Computed values

cassiterite (SnO2), Ni on the Sn site (NiSn), charge -2, spin 1, about D2h symmetry, nucleus: Sn with 6 O at 2.01 to 2.10 Å, 3.14 Å from the atom with the most spin, mean of 2 alike
functional: PBEsol on HSE06 geometries
remark: not a gapped ground state in this method; the isotropic part lacks core polarization
isotropic ¹¹⁹Sn hyperfine coupling a: 165 MHz
axial ¹¹⁹Sn hyperfine coupling b (A∥ = a + 2b): 1.61 MHz